Calculated properties

| formula | space group | case | theory | remark | result |
|---|---|---|---|---|---|
| A-type lanthanum sesquioxide | - | Si_La-Si_La pair | HSE06 | - | metastable transition level above valence band (+2/+1) 4.95 eV; metastable transition level below conduction band (+2/+1) 0.36 eV; metastable transition level above valence band (+1/0) 3.58 eV; metastable transition level below conduction band (+1/0) 1.73 eV |
| monoclinic HfO2 | P21/c | La on Hf's site next to Si on Hf's site | r²SCAN | - | metastable transition level above valence band (-1/-2) 4.57 eV |
| zircon (ZrSiO4) | - | P_Si-V_O pair | r²SCAN | - | metastable transition level above valence band (+3/+2) 2.03 eV; metastable transition level above valence band (+2/+1) 0.96 eV; metastable transition level above valence band (-1/-2) 4.76 eV; metastable transition level above valence band (-2/-3) 4.78 eV |
| quartz-type germanium(IV) oxide | - | Y_Ge-V_O pair | r²SCAN | the host may rearrange around Y_Ge–v_O(-1) | metastable transition level above valence band (0/-1) 2.73 eV |
| indium gallium zinc oxide (InGaZnO4) | P2/m, No. 10 | Ga_Zn-V_O pair, an ordered alloy | r²SCAN | - | metastable transition level above valence band (+3/+2) 1.37 eV; metastable transition level above valence band (+2/+1) 0.95 eV |
| zinc-blende aluminium arsenide | - | O_As-O_As pair | HSE06 | the host may rearrange around O_As–O_As(-2) | metastable transition level above valence band (-1/-2) 1.66 eV; metastable transition level below conduction band (-1/-2) 0.43 eV |
| quartz (silicon(IV) oxide) | P3_221, No. 154 | C_O-Li_i pair | r²SCAN | the host may rearrange around C_O–Li_i(+3); C_O–Li_i(+3) may not be converged | metastable transition level above valence band (+3/+2) 0.57 eV |
| h-BN | P63/mmc | C on B's site next to Mg on B's site | HSE06 | - | metastable transition level above valence band (0/-1) 5.06 eV; metastable transition level below conduction band (0/-1) 0.49 eV |
| hafnium zirconate (HfZrO4) | Pc, No. 7 | V_Hf-V_O pair, an ordered alloy | r²SCAN | v_Hf–v_O(-6) may not be converged | metastable transition level above valence band (-5/-6) 4.65 eV |
| β-Si3N4 | P63/m | C on N's site next to interstitial O | HSE06 | - | metastable transition level above valence band (-1/-2) 4.93 eV; metastable transition level below conduction band (-1/-2) 0.85 eV |
| beta-Ga2O3 | C2/m | C on O's site next to a vacancy of O | HSE06 | the host may rearrange around C_O–v_O(+4) | metastable transition level above valence band (+5/+4) 1.45 eV; metastable transition level below conduction band (+5/+4) 2.73 eV; metastable transition level above valence band (+4/+3) 2.23 eV; metastable transition level below conduction band (+4/+3) 1.95 eV |
| monoclinic ZrO2 | P21/c | C on O's site | HSE06 | C_O(+6) may not be converged | metastable transition level above valence band (+6/+5) 3.04 eV; metastable transition level below conduction band (+6/+5) 2.17 eV |
| bixbyite diindium trioxide | - | C_O | PBE0 | the host may rearrange around C_O(+4) | metastable transition level above valence band (+5/+4) 1.60 eV |
| zinc-blende gallium monoarsenide | - | S_As-S_As pair | HSE06 | the host may rearrange around S_As–S_As(0) | metastable transition level above valence band (+1/0) 0.69 eV; metastable transition level below conduction band (+1/0) 0.66 eV |
| wurtzite GaN | P63mc | Be on Ga's site next to Cd on Ga's site | r²SCAN | - | metastable transition level above valence band (0/-1) 0.17 eV |
| 4H-carborundum | P6_3mc, No. 186 | Si_C-C_i pair | r²SCAN | Si_C–C_i(+2) has rearranged away from the named sites | metastable transition level above valence band (+3/+2) 0.51 eV; metastable transition level above valence band (+2/+1) 2.24 eV |